formula & symmetry & method & result \\
\hline
NaBiTeS & R3m & r²SCAN with spin–orbit coupling & SOC-induced valence-band spin splitting 0.00 meV; magnitude of the conduction-band spin splitting 0.00 meV; CB spin-splitting coefficient α 0.17 eV Å \\
KLYF (KLiYF$_{5}$) & P2$_{1}$/c & r²SCAN with spin–orbit coupling & SOC-induced valence-band spin splitting 0.00 meV; spin-splitting parameter α of the valence band 0.00 eV Å; magnitude of the conduction-band spin splitting 0.00 meV; CB spin-splitting coefficient α 0.00 eV Å \\
Li$_{3}$InRh$_{2}$O$_{6}$ & C2/m & r²SCAN with spin–orbit coupling & SOC-induced valence-band spin splitting 0.00 meV; spin-splitting parameter α of the valence band 0.00 eV Å; magnitude of the conduction-band spin splitting 0.00 meV; CB spin-splitting coefficient α 0.00 eV Å \\
(HCl)2(Cl2) & Cm & r²SCAN with spin–orbit coupling & SOC-induced valence-band spin splitting 0.00 meV; magnitude of the conduction-band spin splitting 0.00 meV \\
C$_{14}$H$_{16}$O$_{2}$ & P$\bar{1}$ & r²SCAN with spin–orbit coupling & SOC-induced valence-band spin splitting 0.00 meV; spin-splitting parameter α of the valence band 0.00 eV Å; magnitude of the conduction-band spin splitting 0.00 meV; CB spin-splitting coefficient α 0.00 eV Å \\
Y4N2Te3 & Pnna & r²SCAN with spin–orbit coupling & SOC-induced valence-band spin splitting 0.00 meV; spin-splitting parameter α of the valence band 0.00 eV Å; magnitude of the conduction-band spin splitting 0.00 meV; CB spin-splitting coefficient α 0.00 eV Å \\
AgPtO$_{2}$ & P2/m & r²SCAN with spin–orbit coupling & SOC-induced valence-band spin splitting 0.00 meV; spin-splitting parameter α of the valence band 0.00 eV Å; magnitude of the conduction-band spin splitting 0.00 meV; CB spin-splitting coefficient α 0.00 eV Å \\
Bi$_{2}$Mg$_{4}$O$_{9}$ & P$\bar{3}$c1 & r²SCAN with spin–orbit coupling & SOC-induced valence-band spin splitting 0.00 meV; spin-splitting parameter α of the valence band 0.00 eV Å; magnitude of the conduction-band spin splitting 0.00 meV; CB spin-splitting coefficient α 0.00 eV Å \\
Te2BrCl & C2/m & r²SCAN with spin–orbit coupling & SOC-induced valence-band spin splitting 0.00 meV; spin-splitting parameter α of the valence band 0.00 eV Å; magnitude of the conduction-band spin splitting 0.00 meV; CB spin-splitting coefficient α 0.00 eV Å \\
NaCuC$_{2}$ & P4/mmm & r²SCAN with spin–orbit coupling & SOC-induced valence-band spin splitting 0.00 meV; spin-splitting parameter α of the valence band 0.00 eV Å; magnitude of the conduction-band spin splitting 0.00 meV; CB spin-splitting coefficient α 0.00 eV Å \\
FrTlBr2 & R-3m & r²SCAN with spin–orbit coupling & SOC-induced valence-band spin splitting 0.00 meV; spin-splitting parameter α of the valence band 0.00 eV Å; magnitude of the conduction-band spin splitting 0.00 meV; CB spin-splitting coefficient α 0.00 eV Å \\
C$_{4}$H$_{4}$N$_{6}$O$_{4}$ & P2$_{1}$/c & r²SCAN with spin–orbit coupling & SOC-induced valence-band spin splitting 0.00 meV; spin-splitting parameter α of the valence band 0.00 eV Å; magnitude of the conduction-band spin splitting 0.00 meV; CB spin-splitting coefficient α 0.00 eV Å \\
YbAl$_{2}$As$_{2}$O$_{7}$ & R32 & r²SCAN with spin–orbit coupling & SOC-induced valence-band spin splitting 0.00 meV; magnitude of the conduction-band spin splitting 17 meV \\
Cs$_{2}$Li$_{2}$TiO$_{4}$ & P$\bar{1}$ & r²SCAN with spin–orbit coupling & SOC-induced valence-band spin splitting 0.00 meV; spin-splitting parameter α of the valence band 0.00 eV Å; magnitude of the conduction-band spin splitting 0.00 meV; CB spin-splitting coefficient α 0.00 eV Å \\
RbTlPdBr4 & Pmmm & r²SCAN with spin–orbit coupling & SOC-induced valence-band spin splitting 0.00 meV; spin-splitting parameter α of the valence band 0.00 eV Å; magnitude of the conduction-band spin splitting 0.00 meV; CB spin-splitting coefficient α 0.00 eV Å \\
barium nonahydridorhenate (BaReH$_{9}$) & Cmcm & r²SCAN with spin–orbit coupling & SOC-induced valence-band spin splitting 0.00 meV; spin-splitting parameter α of the valence band 0.00 eV Å; magnitude of the conduction-band spin splitting 0.00 meV; CB spin-splitting coefficient α 0.00 eV Å \\